Computed values

Compound & Space group & System & Method & Remark & m$_e$* [m_0] \\
\hline
ZnGeN$_2$ (zinc germanium nitride) & R$\bar{3}$m & - & DFT-r2SCAN & - & 0.35 \\
ZrSiC$_2$ & P6$_3$mc & - & DFT-PBEsol & - & 0.46 \\
TiSi3C4 & P3m1 & - & GFN1-xTB (tight binding) & - & 1.37 \\
rhombohedral cesium germanium chloride & - & - & DFT-PBE & - & 0.40 \\
antifluorite lithium telluride & - & - & DFT-r2SCAN & - & 0.35 \\
Cu$_2$SnWO$_6$ & R$\bar{3}$ & - & DFT-PBEsol & - & 0.91 \\
Cs$_2$AgYI$_6$ & P4/mmm & - & DFT-r2SCAN & - & 0.55 \\
InGaAl2S6 & Cm & - & DFT-PBE & - & 0.18 \\
O3-NaCoO2 & R-3m & at 15 GPa & LDA (VWN) & doubtful & 1.10 \\
AlB$_2$N$_3$ & Fmm2 & - & DFT-PBE & - & 0.49 \\
perovskite calcium hafnate & - & - & DFT (LDA) & - & 0.79 \\
InCu$_7$O$_4$ & P2/m & +3% uniaxial strain along [001], other dimensions held & DFT-PBE & - & 0.21 \\
AgAl$_5$S$_8$ & F$\bar{4}$3m & at 12 GPa & optB88-vdW & - & 0.29 \\
TiSn$_2$S$_3$Se$_3$ & - & free-standing 2D crystal & DFT-r2SCAN & - & 0.40 \\
wurtzite MgO & P63mc & at 3 GPa & PBEsol+D3 & - & 0.35 \\
In3Ga2P5 & R3m & -4.5% biaxial strain in the (0001) plane, other dimensions held & DFT (LDA) & - & 0.10 \\
MgGaAlO4 & Imma & +3% biaxial strain in the (001) plane & DFT-PBEsol & - & 0.32 \\
HfS$_2$ (hafnium disulfide) & Pca2$_1$ & - & DFT (LDA) & - & 0.79 \\
ScInN$_2$ & C2/m & - & mBJ & - & 0.56 \\
ZrTi3O8 & C222 & +1.5% uniaxial strain along [001] & GFN1-xTB (tight binding) & doubtful & 1.27 \\
GaBN2 & Pmm2 & - & r2SCAN+D3(BJ) & - & 0.47 \\
La5AlO9 & P3m1 & - & DFT-PBE & - & 0.89 \\
chalcopyrite AgInS2 & I-42d & -3% biaxial strain in the (110) plane & DFT-PBEsol & doubtful: the gap is so narrow that the bands may be inverted & 0.07 \\
YAl$_6$InN$_8$ & C2/m & at 12 GPa & DFT-PBE & - & 0.35 \\